an N vacancy with added Cl near the interface of SiO2 on Si3N4, 1.1 Å into the amorphous SiO2 from interface 1 / HISS (remark: one site in one model; the same calculation in HSE06 missed its lab check) / transition level above valence band of amorphous Si3N4 (+2/0): 2.60 eV